Simulation summary

formula & space group & method & remark & result \\
\hline
Ge2 Pd8 Ti1 & C2/m, no. 12 & r2SCAN & - & mean imaginary dielectric constant ε₂ due to interband transitions at wavelengths of 800 to 2500 nm 44 \\
Ba6 I3 Rh1 Te2 & C2/m, no. 12 & r2SCAN+rVV10 & - & Ba 5d partial density of states at the Fermi level per eV per Ba atom 1.05; Rh 4d partial density of states at the Fermi level per eV per Rh atom 0.33; Te 5s partial density of states at the Fermi level per eV per Te atom 0.005; Te 5p partial density of states at the Fermi level per eV per Te atom 0.039; I 5p partial density of states at the Fermi level per eV per I atom 0.043 \\
Al1 Ni1 Sc2 & Pmm2, no. 25 & r2SCAN & - & ρλ along the worst axis 45.9 ×10⁻¹⁶ Ω m² \\
Ag1 Y5 & C2/m, no. 12 & r2SCAN & - & ρλ along the worst axis 38.8 ×10⁻¹⁶ Ω m²; spin polarisation of the current -1 % \\
C1 I12 Sc7 & R3, no. 146 & r2SCAN+rVV10 & - & NN Sc–C separation 2.29 Å; NN Sc–I separation 2.85 Å \\
Fe1 Mg2 O6 W1 & P2$_1$/c, no. 14 & r2SCAN+U & - & average partial charge on magnesium by Bader partitioning 1.77 e; average partial charge on iron by Bader partitioning 1.50 e; average partial charge on tungsten by Bader partitioning 3.22 e; average partial charge on oxygen by Bader partitioning -1.38 e \\
Al1 Zn2 & P$\bar{3}$m1, no. 164 & r2SCAN & - & reflectivity at 450 nm 84 %; reflectivity at 550 nm 81 %; reflectivity at 633 nm 83 %; reflectivity at 650 nm 84 % \\
Mo2FeNi & P4/mmm & r2SCAN & - & Mo 4d electron count per atom (filled states) 5.4; centre of gravity of the occupied Mo 4d states with respect to the Fermi energy -2.82 eV; Fe 3d electron count per atom (filled states) 6.7; centre of gravity of the occupied Fe 3d states with respect to the Fermi energy -2.61 eV; Ni 3d electron count per atom (filled states) 8.7; centre of gravity of the occupied Ni 3d states with respect to the Fermi energy -2.27 eV \\
Ca1 Mg2 O7 Ti2 & Imm2, no. 44 & r2SCAN & - & mean Ca Bader volume 12.6 Å³; mean Mg Bader volume 4.5 Å³; mean Ti Bader volume 6.9 Å³; mean O Bader volume 13.8 Å³ \\
Au1 Ga3 Sn4 Sr2 & P$\bar{4}$m2, no. 115 & r2SCAN & metallic, and in good metals electrons carry most of the heat & K/μ 3.59; speed of sound (longitudinal) 3.25 km/s; transverse elastic wave velocity v$_t$ 1.47 km/s; mean acoustic wave velocity 1.65 km/s; θ$_{Debye}$ 166 K; glass limit of κ$_{lat}$ 0.39 W/(m K) \\
CaPt2Al2 & I4/mmm & r2SCAN & - & calculated bandgap energy 0.0 eV \\
Ni1 O6 Te1 Zn2 & C2/c, no. 15 & r2SCAN+U & - & hole effective density of states (Nv) at room temperature 3.1e+20 per cm³; energy separation to the next valence band of the same spin 0.00 eV; separation of the valence-band edges of the two spin channels 0.50 eV \\
Mg1 Sr3 Zn1 & Cmcm, no. 63 & r2SCAN & - & atomic volume 38 Å³/atom \\
C$_{16}$H$_{18}$N$_4$Na$_2$O$_{12}$V$_2$ & P$\bar{1}$, no. 2 & r2SCAN+rVV10 & - & shear elastic modulus 7.7 GPa; E 20.1 GPa; ν 0.31; mass density 1.88 g/cm3; bulk modulus under hydrostatic loading 16.2 GPa; universal anisotropy index A^U 5.1 \\
As1 Cu1 Te3 & Cmc2$_1$, no. 36 & r2SCAN+rVV10 & - & compression modulus 52 GPa \\
TiNb5Mo6 & Immm & r2SCAN & - & DOS at E$_F$ 0.75 per eV per atom \\
C$_{22}$H$_{26}$Cd$_2$N$_8$O$_{18}$ & P$\bar{1}$, no. 2 & r2SCAN+rVV10 shifted to the HSE06 gap & - & refractive index at 589 nm in a direction 45° from the a axis 1.51; principal index of refraction at λ = 589 nm with vibration direction 32° from c 1.83; refractive index at 589 nm in a direction 51° from the a axis 1.85 \\
Cs1 Gd1 Po2 & R$\bar{3}$m, no. 166 & r2SCAN+rVV10 & - & principal EFG component V$_{zz}$ at the Cs site -8.71 ×10²¹ V/m²; asymmetry parameter of the electric field gradient at Cs 0.00; modulus of the cesium nuclear quadrupole coupling e²Qq/h 0.723 MHz; frequency of the uppermost Cs NQR line 0.155 MHz; principal EFG component V$_{zz}$ at the Gd site 0.60 ×10²¹ V/m²; asymmetry parameter of the electric field gradient at Gd 0.13 \\
Au1 Cu2 Zn3 & Cmmm, no. 65 & r2SCAN & - & C11 176 GPa; C12 96.7 GPa; C13 131 GPa; C22 172 GPa; C23 128 GPa; C33 147 GPa \\
Cl4 Fe1 Ra1 & I4$_1$22, no. 98 & r2SCAN+U+rVV10 shifted to the HSE06 gap & - & long-wavelength index of refraction 1.66; electronic contribution to the dielectric constant 2.74; refractive index at a wavelength of 589 nm 1.68; double refraction at long wavelengths 0.032; birefringence (λ = 589 nm) 0.035; V-number 39 \\
Be1 F4 Pb1 & Pnma, no. 62 & r2SCAN+rVV10 & - & band-gap shift per unit pressure -33.6 meV/GPa; calculated hydrostatic deformation potential of the gap (dE_g/dlnV) 0.75 eV; calculated dE_g^dir/d ln V 0.75 eV; bulk modulus under hydrostatic loading 22.3 GPa \\
C$_{14}$H$_{20}$CoSi$_2$ & P2$_1$, no. 4 & r2SCAN+rVV10 shifted to the HSE06 gap & - & calculated absorption onset relative to the band gap 1.95 eV; direct absorption onset at α = 10 μm⁻¹ 4.80 eV; coefficient of direct absorption for 589 nm light 0.00 per μm; photovoltaic efficiency limit of a 0.5 μm film from direct optical transitions 1.9 % \\
PdPt4InGe & P4/mmm & r2SCAN & - & compression modulus 201 GPa \\
Al1 Mn1 Ta1 & R$\bar{3}$m, no. 166 & r2SCAN & - & maximum sphere-projected spin moment 2.81 μB; energy by which the best altermagnetic configuration is favored over the best non-altermagnetic one -19 meV per magnetic atom \\